Formula, Space group, System, Method, Remark, Result
monoclinic Al5In3N8, Pm, "neutral nitrogen-site vacancy (site 6 of 8), 32-atom cell", revPBE, doubtful, total magnetization of the cell 0.365 μ_B; highest spin magnetic moment among all atomic sites 0.026 μ_B
wurtzite InN, P63mc, "neutral N interstitial, 36-atom cell", PBE, "doubtful: the moment doesn't fit the electron count, so bands are partly filled on this k-mesh", total magnetization of the cell 1.548 μ_B; highest spin magnetic moment among all atomic sites 0.290 μ_B
rhombohedral Al5PAs4, R3m, "neutral phosphorus-site vacancy, 40-atom cell", PBE, "doubtful: the moment doesn't fit the electron count, so bands are partly filled on this k-mesh", total magnetization of the cell 0.777 μ_B; highest spin magnetic moment among all atomic sites 0.043 μ_B
matlockite-type SrFCl, P4/nmm, "O substituting for F, 25% O", WC, -, total magnetization of the cell 1 μ_B; highest spin magnetic moment among all atomic sites 0.752 μ_B
cubic perovskite CsCdF3, Pm-3m, "neutral Cd vacancy, 40-atom cell", PBEsol, "doubtful: the moment doesn't fit the electron count, so bands are partly filled on this k-mesh", total magnetization of the cell 0.750 μ_B; highest spin magnetic moment among all atomic sites 0.034 μ_B
half-Heusler CoZrSb, F-43m, "tellurium on the antimony site, 1 in 8", r2SCAN, doubtful, total magnetization of the cell 0.330 μ_B; highest spin magnetic moment among all atomic sites 0.050 μ_B
tetragonal CrBaO2, P4/mmm, "bismuth on the chromium site, 1 in 8", PBEsol+U, -, total magnetization of the cell 3 μ_B; highest spin magnetic moment among all atomic sites 3.524 μ_B
trigonal ZnHgS2, P3m1, "lithium on the mercury site, 1 in 9", PBEsol, doubtful, total magnetization of the cell 0.479 μ_B; highest spin magnetic moment among all atomic sites 0.034 μ_B
tetragonal Ti5SiN8, I-4, "neutral titanium-site vacancy (site 1 of 2), 28-atom cell", r2SCAN, doubtful, total magnetization of the cell 4 μ_B
rhombohedral aluminum selenide, R3, "phosphorus on the selenium site (site 2 of 4), 1 in 24", PBEsol, "doubtful: the moment doesn't fit the electron count, so bands are partly filled on this k-mesh", total magnetization of the cell 0.538 μ_B; highest spin magnetic moment among all atomic sites 0.038 μ_B
orthorhombic SiCO4, C222_1, "nitrogen on the oxygen site (site 1 of 2), 12.5% N", r2SCAN, -, total magnetization of the cell 1 μ_B; highest spin magnetic moment among all atomic sites 0.449 μ_B
Ge4Se3Te, -, "aluminum on the germanium site (next to 2 Se and 1 Te) in a sheet, 1 in 16", WC, doubtful, total magnetization of the cell 0.499 μ_B; highest spin magnetic moment among all atomic sites 0.155 μ_B